* the gas-phase dissociation CF3Cl⁻ (much stretched) → CF3 + Cl⁻: ωB97M-V//ωB97X-D3(BJ) (remark: not checked against measurements) ΔE of dissociation at 0 K 0.54 eV
* gas-phase dissociation TiCl3(NHtBu)⁻ → TiCl3 + NHtBu⁻: ωB97M-V//ωB97X-D3(BJ) (remark: not checked against measurements) ΔE of dissociation at 0 K 4.82 eV
* gas-phase dissociation CoH2Cl⁺ (rearranged) → CoH2⁺ (rearranged) + Cl: ωB97M-V//ωB97X-D3(BJ) (remark: not checked against measurements; unsure, as CCSD(T) disagrees) ΔE of dissociation at 0 K 2.67 eV
* gas-phase dissociation WOF4(OMe2)⁻ → WOF3(OMe2) + F⁻: ωB97M-V//ωB97X-D3(BJ) (remark: not checked against measurements) ΔE of dissociation at 0 K 3.63 eV
* reaction NiI₂⁺(g, rearranged) → NiI⁺(g) + I(g): ωB97M-V//ωB97X-D3(BJ) (remark: not checked against measurements; includes a large, rough spin-orbit shift; a ground state's spin is unsure; the ion may have a lower form) ΔE of dissociation at 0 K 1.34 eV
* gas-phase Ge⁻ formation from Ge(SiH₃)⁻ by SiH₃ elimination: ωB97M-V//ωB97X-D3(BJ) (remark: not checked against measurements) ΔE of dissociation at 0 K 2.77 eV
* the gas-phase dissociation MgMe(OH)⁺ → MgMe + OH⁺: ωB97M-V//ωB97X-D3(BJ) (remark: not checked against measurements) ΔE of dissociation at 0 K 8.71 eV
* gas-phase dissociation RuCpH(CO)⁺ → RuCp(CO) + H⁺: ωB97M-V//ωB97X-D3(BJ) (remark: not checked against measurements) ΔE of dissociation at 0 K 9.20 eV
* dissociation of BHFCl⁻ into BHF and Cl⁻ in the gas phase: ωB97M-V//ωB97X-D3(BJ) (remark: not checked against measurements; the ion is at best metastable) ΔE of dissociation at 0 K 1.47 eV
* gas-phase dissociation OAc⁺ (rearranged) → CO2 + CH3⁺, parent molecule: the neutral radical of the acetato ligand: ωB97M-V//ωB97X-D3(BJ) (remark: not checked against measurements) ΔE of dissociation at 0 K 1.51 eV
* gas-phase dissociation CoMe2⁺ → CoMe⁺ + CH3: ωB97M-V//ωB97X-D3(BJ) (remark: not checked against measurements) ΔE of dissociation at 0 K 1.95 eV
* gas-phase dissociation Hf(MeCp)2(OMe)⁺ → Hf(MeCp)2 + OCH3⁺ (rearranged): ωB97M-V//ωB97X-D3(BJ) (remark: not checked against measurements; a ground state's spin is unsure) ΔE of dissociation at 0 K 7.05 eV
* the gas-phase dissociation SiH2F⁺ → SiH2⁺ + F: ωB97M-V//ωB97X-D3(BJ) (remark: not checked against measurements) ΔE of dissociation at 0 K 6.35 eV
* gas-phase dissociation GaMe(NH3)⁺ → GaMe⁺ + NH3: ωB97M-V//ωB97X-D3(BJ) (remark: not checked against measurements) ΔE of dissociation at 0 K 1.43 eV
* the gas-phase dissociation MoH2Cl⁺ (rearranged) → MoHCl + H⁺: ωB97M-V//ωB97X-D3(BJ) (remark: not checked against measurements) ΔE of dissociation at 0 K 7.87 eV
* the gas-phase dissociation SiMe2(nPr)⁻ → SiMe2⁻ + nPr: ωB97M-V//ωB97X-D3(BJ) (remark: not checked against measurements) ΔE of dissociation at 0 K 3.10 eV